First-principles data

[rev-vdW-DF2] ScHCl2* + H* → ScCl2* + H2* on Al3Sc(111) (Al/Sc termination) (remark: the saddle is only one stage's, and another may be higher; DFT didn't follow the whole path): length of the breaking Sc-H bond in the transition state = 2.05 Å, H–H separation in the transition state for the incipient bond = 1.05 Å, imaginary frequency of the transition state (magnitude, rigid slab) = 630 cm⁻¹, net atomic Bader charges summed over the adsorbate in the transition state = -0.73 e, zero-point vibrational energy correction to the forward reaction barrier = -0.04 eV